DFT results

[r2SCAN meta-GGA] TaMnCoRu [F-43m]: formation energy = -0.31 eV/atom
[r2SCAN meta-GGA] NdC₆N₉ [Cmcm]: electron density of states mass = 2.0 m_e, effective density of conduction states at 300 K = 7.1e+19 per cm³, distance to the next conduction band = 0.45 eV, hole mass = 8.8 m_e, hole density of states mass = 9.8 m_e, effective density of valence states at 300 K = 7.7e+20 per cm³
[r2SCAN meta-GGA] ZrMnGe₂ [P4/nmm]: mean Bader basin volume (Zr) = 14.5 Å³, mean Bader basin volume (Mn) = 13.1 Å³, mean Bader basin volume (Ge) = 20.6 Å³
[r2SCAN meta-GGA] Zr2PtGe2 [P4/mbm]: reflectance (450 nm) = 46 %, reflectance (550 nm) = 47 %, reflectance (633 nm) = 48 %, reflectance (650 nm) = 48 %